Computed values

crystal & case & method & remark & result \\
\hline
TiN(100) (clean surface) & MoCl5 adsorbed on a full inhibitor layer of phenol (bound by phenol → C6H5O* + ½ H2; 5.6 per nm²), less one molecule per cell,, 1.78 nm² periodic slab, gas held at 10 Pa & transition-state theory on r2SCAN+rVV10 & not checked against measurements; each molecule is taken to wait as the bound ion; its electronic state is in doubt; the adsorbed precursor has a lower state, perhaps behind a barrier; the adsorbed precursor is ionized, so this holds only at about one per cell; with estimated vibrations & log10 θ$_{eq}$ of the intact molecule at 400 °C, neglecting reactions -0.5 \\
clean Ru(0001) & RuO4 adsorbed on a full inhibitor layer of 1-hexyne (bound by BuCCH → C6H9* + ½ H2; 6.3 per nm²), 1.57 nm² periodic slab, gas held at 10 Pa & transition-state theory on r2SCAN+rVV10 & not checked against measurements; the adsorbed precursor is ionized, so this holds only at about one per cell; with estimated vibrations & log10 θ$_{eq}$ of the intact molecule at 250 °C, neglecting reactions -4.3 \\
hydroxylated monoclinic HfO2(-111), with 2.3 terminal OH and 2.3 bridging OH per nm² & tricarbonyl(trimethylenemethane)ruthenium adsorbed on a full inhibitor layer of (dimethylamino)trimethylsilane (bound by SiMe3(NMe2) + H* → SiC3H9* + C2H7N; 3.1 per nm²), 1.31 nm² cell, gas at 10 Pa & transition-state theory on rev-vdW-DF2//r2SCAN+rVV10 & not checked against measurements; with estimated vibrations & log10 θ$_{eq}$ of the intact molecule at 250 °C, neglecting reactions -11.0 \\
bare W(110) & MoCl5 adsorbed on a full inhibitor layer of phenol (bound by phenol → C6H5O* + ½ H2; 2.7 per nm²), less one molecule per cell,, 1.48 nm² cell, gas at 10 Pa & transition-state theory on r2SCAN+rVV10 & not checked against measurements; with estimated vibrations & log10 θ$_{eq}$ of the intact molecule at 400 °C, neglecting reactions 0.0 \\
clean Cu(111) & (1-ethyl-1,4-cyclohexadiene)(ethylbenzene)ruthenium adsorbed on a full inhibitor layer of acetylacetone (enol) (bound by Hacac → C5H7O2* + ½ H2; 2.7 per nm²), 1.48 nm² periodic slab, gas held at 10 Pa & transition-state theory on rev-vdW-DF2//r2SCAN+rVV10 & not checked against measurements; with estimated vibrations & log10 θ$_{eq}$ of the intact molecule at 250 °C, neglecting reactions -9.8 \\
dried amorphous SiO$_{2}$ with 1.4 × 10¹⁴ free OH/cm² and strained, exposed surface Si & HfCl4 adsorbed on a full inhibitor layer of (dimethylamino)trimethylsilane (bound by SiMe3(NMe2) → SiC3H9* + C2H6N*; 0.7 per nm²), 1.45 nm² periodic slab, gas held at 10 Pa & transition-state theory on ωB97M-V//r2SCAN+rVV10 & not checked against measurements; one patch of a glass that a learned potential made; the slab has a lower form; with estimated vibrations & log10 θ$_{eq}$ of the intact molecule at 250 °C, neglecting reactions -4.4 \\
a-WO$_{3}$ surface (4.1 OH nm⁻²) representing the native oxide of tungsten & H2 adsorbed on a full inhibitor layer of ethanol (bound by EtOH + OH* → C2H5O* + H2O; 3.4 per nm²), 1.46 nm² periodic slab, gas held at 10 Pa & transition-state theory on HSE06-D3(BJ)//r2SCAN+rVV10 & r2SCAN+rVV10 missed its lab check on layers' densities and losses; one patch of a glass that a learned potential made & log10 θ$_{eq}$ of the intact molecule at 250 °C, neglecting reactions -7.2 \\